Computed values

A C atom (in C6H15O3Si; bonded to 2 H, O and C; C-O 1.45 Å, C-C 1.51 Å; one of 2 alike) of reacted Si(OEt)4 (split into C6H15O3Si (on Hf and O) and C2H5O (on Hf)) on pristine (001) facet of m-HfO2 (adsorbed at an areal density of 0.95/nm²) was studied in r2SCAN on r2SCAN+rVV10 geometries (remark: the surface is metastable, as it has a lower form; other products may be lower), where its ground-state q_Bader(C) equals 0.46 e, its Bader charge of C with the core hole (hole charge included) equals -0.57 e, its increase in the adsorbate's Bader electron population with the core hole (an overestimate of the charge transfer) equals 0.13 and its range of initial-state C 1s core-level shifts among like atoms (max − min) equals 0.14 eV.